Compound  Space group  System  Functional  Remark  Result
AlGaMgO4  R3m, rhombohedral  -  HSE06 hybrid DFT  -  theoretical E_g (direct) 4.706 eV
Ni6SiS2  I4mm  on the lattice of Ni6SiSe2  DFT (PBEsol)  -  mean NN distance 2.291 Å; average S-site bond length (first coordination sphere) 2.342 Å
Ba2ZrTiO6  Amm2, orthorhombic  -  DFT (PBE)  doubtful  harmonic average of the effective mass of holes over crystal directions 1.337 m_e
Ru4GeSi3  R3  -  PET-OMat-S (machine-learned potential)  -  frequency of the lowest Γ-point optical mode (negative values denote imaginary frequencies) 135.5 cm^-1
PtPd3Ge2Si2  Amm2, orthorhombic  -  DFT (PBE)  -  D_calc 9.642 g cm⁻³; mean NN distance 2.525 Å; cell parameter a 3.475 Å; b-axis lattice constant 6.927 Å; length of lattice vector c 10.24 Å; average Pd-site bond length (first coordination sphere) 2.714 Å
tantalum diphosphide (TaP2)  C2/m, monoclinic  -  DFT (PBEsol)  -  volume per atom 15.6 A^3/atom
GeCrTe3  -  nanosheet, +2% biaxial strain in its plane  DFT (PBE)  -  mean NN distance 2.629 Å; thickness between the outermost atoms 3.374 Å; minimum distance from Cr to its nearest neighbors 2.792 Å; largest Cr–ligand distance in the first coordination shell 2.792 Å
Al4P3As  Cm, monoclinic  -  DFT (PBEsol)  -  frequency of the lowest Γ-point optical mode (negative values denote imaginary frequencies) 86.29 cm^-1
LaYAl2O6  I-42m, tetragonal  +1% biaxial strain in the (100) plane  PBE0@PBE  -  theoretical E_gap 6.08 eV
Pd3Ni4Ge4Si  I4mm  +2% biaxial strain in the (001) plane, other dimensions held  AM05  -  N(E) within ~0.4 eV of E_F 0.448 states/eV per atom
W3MoSe8  Pmm2, orthorhombic  +1.2% uniaxial strain along [010]  PET-OMat-S+D3(BJ) (machine-learned potential)  -  volume per atom 20.1 A^3/atom
Hf2Ti3CN4  R3m, rhombohedral  -3% biaxial strain in the (0001) plane, other dimensions held  DFT (PBE)  -  mean NN distance 2.139 Å; minimum distance from N to its nearest neighbors 2.107 Å; largest N–ligand distance in the first coordination shell 2.237 Å